Calculated properties

According to PBEsol, Ru substituting for Sb in a sheet of AgSbGa2S5 (1 in 4) (remark: doubtful: the moment doesn't fit the electron count, so bands are partly filled on this k-mesh) has a net spin moment of the cell of 0.725 μB and a largest spin moment on one atom of 0.068 μB.
At the PBEsol level, the point defect Cl_{S} (site 3 of 3) in a sheet of diindium trisulfide (In2S3) (1 of 12 replaced) (remark: doubtful) shows a net spin moment of the cell of 0.316 μB and a largest spin moment on one atom of 0.045 μB.
At the PET-OMat-S (machine-learned potential) level, Zr2InAl (I4/mmm) shows a formation energy of -0.36 eV/atom.
According to PBEsol, a NiHfP(11-20) slab (P6_3/mmc) (thickness t = 3.7 Å) has a density of states within about 0.2 eV of the Fermi level of 0.814 states/eV per atom.
At the BEEF-vdW level, La3Sb2S (P-3m1) (remark: doubtful: it includes the strain energy of another functional's geometry) shows a formation energy of -1.55 eV/atom.
At the MACE-MPA-0+D3(BJ) (machine-learned potential) level, AgYSTe (P2_1) shows a formation energy of -1.17 eV/atom.
At the r2SCAN level, As substituting for Sb (next to 2 Sb and 4 Sn) in SnSb3 (Pmm2) (1 in 24) (remark: doubtful: the cells may differ in a second way, such as a distortion that only some of them made, so their differences needn't come from the stated change) shows a density of states within about 0.4 eV of the Fermi level of 0.430 states/eV per atom.
According to PBEsol, the point defect V_{Cu}^0 (site 2 of 2) in Cu6Pd6Ca (C2/m) (26-site supercell) has a density of states within about 0.4 eV of the Fermi level of 0.505 states/eV per atom.
According to HSE06, the point defect V_{Pt}^0 in a sheet of Pt3MnO8 (36-site supercell) (remark: not the ground state; doubtful) has a largest spin moment on one atom of 2.931 μB.
At the PBEsol level, the point defect Cd_{Ti} in D019 InTi3 (1 of 18 replaced) shows a density of states within about 0.4 eV of the Fermi level of 1.241 states/eV per atom.
At the HISS+SOC level, the (100) face of trilithium niobate (Li3NbO4) (I4/mmm) (thickness t = 4.1 Å) shows a theoretical smallest direct gap of 6.186 eV.
According to r2SCAN, a (001)-cut slab of Ni2PtCo3 (≈10 Å thick, Co → Fe substitution at the outermost Co sites) has a theoretical band gap of 0.00 eV.